According to GW (G0W0 from PBEsol), Al2B3N5 [R3m] (at 10 GPa) has a calculated minimum vertical band gap of 5.115 eV.
According to DD-r²SCANH, Ra2LaSbO6 [R-3] has a calculated minimum vertical band gap of 6.815 eV.
According to DFT-HSE06, ClHfS2Tl [No. 11] (+3% [010] uniaxial strain) has a calculated minimum vertical band gap of 2.270 eV.
According to GW (G0W0 from r²SCAN), Ag2HgO4 [No. 88] has a calculated minimum vertical band gap of 1.579 eV.
According to BLYP, Mg2Zn2S3Te [R3m] has a calculated minimum vertical band gap of 0.384 eV.
At the DFT-HSE06 level, InAl5As3P3 [P3m1] (-3% biaxial strain in the (0001) plane) shows a calculated minimum vertical band gap of 1.840 eV, a strain energy per atom of 23.11 meV per atom and a mean in-plane stress σ∥ (positive = tensile) of -5.695 GPa.
According to revPBE0, MgAgAs-type GePtTi (+2% uniaxial deformation along [111], cell otherwise fixed) has a calculated minimum vertical band gap of 3.156 eV.
At the WC level, CdZnSi2As4 [I-4] (+2% biaxial strain in the (100) plane, other dimensions held) shows a calculated minimum vertical band gap of 0.491 eV.
At the DFT-HSE06 level, tetragonal O2Zr (sheared by +1.5% between the [100] and [001] axes) shows a calculated minimum vertical band gap of 5.775 eV. When O2Zr (tetragonal, P42/nmc) is measured, the smallest direct gap is 5.87 eV (film, nanostructure, 5 nm layers in Al2O3 nanolaminate, Al2O3 absorption subtracted, optical transmission and reflection).
At the optB88-vdW level, AsAuSi [No. 160] (+1.5% [11-20] uniaxial strain) shows a calculated minimum vertical band gap of 1.286 eV.
According to HSE06+D3(BJ), W4S5Se3 [P3m1] (at 1.5 GPa) has a calculated minimum vertical band gap of 1.328 eV.
At the r²SCAN+D4 level, Cu2Se2Sr [No. 139] shows a calculated minimum vertical band gap of 1.258 eV.